Computed values

Zn replacing Al adjacent to N replacing O in alpha-Al2O3 [R-3c, No. 167] (charge +1, spin 1/2, about C1 symmetry, nucleus: Al with 6 O at 1.83 to 1.99 Å, 2.87 Å from the atom with the most spin) was studied in PBEsol on HSE06 geometries (remark: this charge is never the stable one; the isotropic part lacks core polarization), where its isotropic ²⁷Al HFCC equals 15.0 MHz and its ²⁷Al anisotropic hyperfine constant b (A∥ = a + 2b) equals 2.04 MHz. Mg replacing Al adjacent to Ge replacing Al in wurtzite AlN (charge +1, spin 1/2, about Cs symmetry, nucleus: Al with 4 N at 1.87 to 1.91 Å, 1.91 Å from the atom with the most spin) was studied in r²SCAN on HSE06 geometries (remark: the isotropic part lacks core polarization), where its isotropic ²⁷Al HFCC equals -22.8 MHz and its ²⁷Al anisotropic hyperfine constant b (A∥ = a + 2b) equals 0.82 MHz.